DFT results

a single W adatom on bare wurtzite ZnO(10-10) by r2SCAN+rVV10 (remark: a lower site may have been missed) → nearest O neighbor distance in the transition-state geometry of the most favorable hop 1.88 Å, z$_{TS}$ − z$_{top}$(clean) for the lowest-barrier hop 1.36 Å, Bader charge at the saddle point for the most favorable hop 0.78 e, unsigned Hirshfeld spin moment of the adatom in the transition state for the easiest hop 3.28 Bohr magnetons
single Co adatom on 0.25 ML O/Co(0001) by RPBE (remark: the added element's arrangement is assumed) → nearest O neighbor distance in the transition-state geometry of the most favorable hop 1.87 Å, z$_{TS}$ − z$_{top}$(clean) for the lowest-barrier hop 0.59 Å, Bader charge at the saddle point for the most favorable hop 0.45 e, unsigned Hirshfeld spin moment of the adatom in the transition state for the easiest hop 2.06 Bohr magnetons